Computed values

With r2SCAN+rVV10, we obtain for Ba6PdPt2 in P-31m an energy of formation of -0.58 eV per atom.
Calculations on orthorhombic Sr2RuIrIn4 in Amm2, no. 38 with r2SCAN yield a unscreened plasma energy of free electrons of 3.93 eV, a least unscreened plasma energy over polarisations of 2.22 eV, a lowest plasmon of 11.88 eV, a plasmonic quality −ε1/ε2 at 633 nm of 0.20, a sunlight absorbed by an opaque piece of 42 % and a daylight through a 10 nm film of 33 %.
Calculations on YScO2S in P4mm with r2SCAN + spin-orbit coupling yield a valence spin splitting of 0.00 meV and a conduction spin splitting of 0.00 meV.
With r2SCAN+U+rVV10, we obtain for orthorhombic CuFeBr4 in C2221, no. 20 a hole mass (along b) of 3.5 m_e, a hole mass (along a) of 4.6 m_e and a hole mass (along c) of 12 m_e.
With r2SCAN, we obtain for orthorhombic YHf4N6 in Cmcm, no. 63 a reflectance (450 nm) of 22 %, a reflectance (550 nm) of 16 %, a reflectance (633 nm) of 11 % and a reflectance (650 nm) of 10 %.
Calculations on La2Co2In in Immm with r2SCAN yield a largest spin moment within a sphere of 1.49 μB.
Calculations on orthorhombic YbAu3 in Pmmn, no. 59 with r2SCAN yield a sizes of spin moments (with spin-orbit coupling, Yb) of 0.15 μB.
With r2SCAN, we obtain for monoclinic CeP5 in P21/m, no. 11 a shear modulus of 27.7 GPa, a Young's modulus of 67.3 GPa, a Poisson ratio of 0.22, a density of 3.86 g/cm³, a hydrostatic bulk modulus of 22.7 GPa and a universal anisotropy index of 5.8.
With HSE06, we obtain for Rb2LiGa3F12 in R-3m a calculated least direct gap of 7.99 eV and a calculated band gap with spin-orbit coupling of 7.86 eV.
With r2SCAN, we obtain for Ca3MgPt3 in Cmcm a states at Fermi level with spin-orbit coupling of 0.36 per eV per atom and a cohesive energy with spin-orbit coupling of 4.26 eV/atom.
Calculations on hexagonal TiRhSn in P63/mmc, no. 194 with r2SCAN yield an energy of formation of -0.63 eV per atom.
Calculations on the 119Sn Mössbauer spectrum of monoclinic Ba2PdSn2 in C2/m, no. 12 with r2SCAN yield a mean isomer shift against CaSnO3 or SnO2 of 1.99 mm/s.
With r2SCAN, we obtain for Sr2CeBiO6 in P21/c a reflectance (450 nm) of 12 %, a reflectance (550 nm) of 11 %, a reflectance (633 nm) of 26 % and a reflectance (650 nm) of 27 %.
Calculations on hexagonal LuZn3P3 in P63/mmc, no. 194 with r2SCAN yield a mean Bader charge (Lu) of 1.84 e, a mean Bader charge (Zn) of 0.67 e and a mean Bader charge (P) of -1.29 e.
Calculations on C36H34CoN2O6 in P-1 with r2SCAN+rVV10 yield a nearest neighbours (H–C) of 1.08 Å, a nearest neighbours (C–O) of 1.25 Å, a nearest neighbours (N–C) of 1.33 Å, a nearest neighbours (C–C) of 1.36 Å and a nearest neighbours (Co–O) of 2.05 Å.
Calculations on rhombohedral Ca2Ni6GeC in R-3m, no. 166 with r2SCAN yield an absorption of a small sphere in water (400 to 700 nm) of 25 μm²/μm³ and an absorption of a small sphere in water (700 to 1350 nm) of 5.9 μm²/μm³.